Simulation summary

[r²SCAN] Al2FeLaO6 (R3, rhombohedral) (remark: not the ground state): unit cell dimension a = 5.175 Å, c-axis lattice parameter = 13.30 Å
[HSE06] KP (P212121), Te substituting for P (6-fold site), 1 in 16: unit cell dimension a = 6.185 Å, unit cell dimension b = 6.603 Å, c-axis lattice parameter = 11.53 Å, relative change in mean atomic volume = 4.168 %
[r²SCAN] ScIn3Al4N8 (P3m1): unit cell dimension a = 3.313 Å, c-axis lattice parameter = 21.56 Å
[r²SCAN] V9W (P2_1/m, monoclinic): unit cell dimension a = 7.351 Å, unit cell dimension b = 4.237 Å, c-axis lattice parameter = 9.022 Å, volumetric mass density = 7.896 g/cm3, mean NN distance = 2.555 Å, conventional unit cell angle β = 106.0 degrees
[GGA-PBEsol] O5Sb2V (P-1, triclinic), Ge_Sb, substituted fraction x = 1/8: unit cell dimension a = 4.812 Å, unit cell dimension b = 5.354 Å, c-axis lattice parameter = 9.152 Å, ⟨d_NN⟩ (dopant site, 3-fold coordination) = 1.984 Å, relative change in mean atomic volume = -0.561 %
[r²SCAN] Al3CoCu2Sc2Zr (Amm2, orthorhombic): unit cell dimension a = 3.998 Å, unit cell dimension b = 11.35 Å, c-axis lattice parameter = 6.456 Å
[r²SCAN] SnSO5 (C2/c): unit cell dimension a = 6.987 Å, unit cell dimension b = 8.264 Å, c-axis lattice parameter = 7.098 Å, volumetric mass density = 4.155 g/cm3, mean NN distance = 1.601 Å, conventional unit cell angle β = 115.8 degrees
[GGA-PBEsol] Ni4Rh3, slab cut parallel to the (001) plane, approximately 12 Å thick, {100} in cubic notation: unit cell dimension a = 2.607 Å, mean NN distance = 2.498 Å, vertical distance between the top and bottom atoms = 10.28 Å
[r²SCAN] Rh3Sn (Pm-3m, cubic), In_Sn, substituted fraction x = 1/8: unit cell dimension a = 3.924 Å, ⟨d_NN⟩ (dopant site, 12-fold coordination) = 2.785 Å, relative change in mean atomic volume = -0.007 %
[r²SCAN] GeO4Ti (Cm, monoclinic): unit cell dimension a = 11.85 Å, unit cell dimension b = 3.660 Å, c-axis lattice parameter = 6.552 Å
[r2SCAN+D3(BJ)] Sb2Se2Te (R3m, rhombohedral), Br_Se (6-fold site), substituted fraction x = 1/14: unit cell dimension a = 4.161 Å, c-axis lattice parameter = 29.37 Å, ⟨d_NN⟩ (dopant site, 6-fold coordination) = 3.155 Å, relative change in mean atomic volume = 1.676 %
[GGA-PBEsol] Pd3RhTe6 (R3, rhombohedral), In_Pd (site 2 of 3), substituted fraction x = 1/12: unit cell dimension a = 6.972 Å, c-axis lattice parameter = 17.11 Å, ⟨d_NN⟩ (dopant site, 7-fold coordination) = 3.049 Å, relative change in mean atomic volume = 3.170 %
[GGA-PBEsol] M-GdO4Ta, Ru_Ta, substituted fraction x = 1/4: unit cell dimension a = 6.909 Å, unit cell dimension b = 10.97 Å, c-axis lattice parameter = 5.045 Å, ⟨d_NN⟩ (dopant site, 4-fold coordination) = 1.905 Å, relative change in mean atomic volume = -0.522 %
[r²SCAN] Ag3GeS4 (Pmn2_1, orthorhombic): unit cell dimension a = 7.787 Å, unit cell dimension b = 6.887 Å, c-axis lattice parameter = 6.659 Å, volumetric mass density = 4.878 g/cm3, mean NN distance = 2.333 Å, minimum atomic pair distance r_min = 2.229 Å
[r²SCAN] InNb3 (P4/mmm, tetragonal): unit cell dimension a = 3.436 Å, c-axis lattice parameter = 6.390 Å, volumetric mass density = 8.665 g/cm3, mean NN distance = 2.873 Å, minimum atomic pair distance r_min = 2.836 Å
[r²SCAN] BiInMg14 (P-6m2, hexagonal): unit cell dimension a = 6.437 Å, c-axis lattice parameter = 10.24 Å
[r²SCAN] trirutile-type Bi2MgO6, Cr_Bi, substituted fraction x = 1/8: unit cell dimension a = 4.823 Å, c-axis lattice parameter = 9.614 Å, ⟨d_NN⟩ (dopant site, 6-fold coordination) = 1.920 Å, relative change in mean atomic volume = -2.299 %
[r²SCAN] MgSn2Y (I-42m, tetragonal): unit cell dimension a = 8.182 Å, c-axis lattice parameter = 11.95 Å
[r²SCAN] wakefieldite (O4VY), Pt_V, 25% Pt doping: unit cell dimension a = 7.132 Å, c-axis lattice parameter = 6.446 Å, ⟨d_NN⟩ (dopant site, 4-fold coordination) = 1.874 Å, relative change in mean atomic volume = 2.417 %
[r²SCAN] Al3Cu4Ir3 (P2/m, monoclinic): unit cell dimension a = 5.833 Å, unit cell dimension b = 2.856 Å, c-axis lattice parameter = 8.589 Å, volumetric mass density = 11.08 g/cm3, mean NN distance = 2.517 Å, conventional unit cell angle β = 107.2 degrees
[r²SCAN] Ca2Cu3Ge4Zn (P-4m2, tetragonal): unit cell dimension a = 4.110 Å, c-axis lattice parameter = 10.41 Å
[r²SCAN] monoclinic MgO4W, Bi_Mg, substituted fraction x = 1/4: unit cell dimension a = 4.818 Å, unit cell dimension b = 5.727 Å, c-axis lattice parameter = 5.075 Å, ⟨d_NN⟩ (dopant site, 6-fold coordination) = 2.297 Å, relative change in mean atomic volume = 6.694 %
[r²SCAN] Nb4Ta3Zr (P4/mmm, tetragonal): unit cell dimension a = 4.709 Å, c-axis lattice parameter = 6.689 Å
[r²SCAN] B2W3 (P4/mbm, tetragonal): unit cell dimension a = 6.032 Å, c-axis lattice parameter = 3.155 Å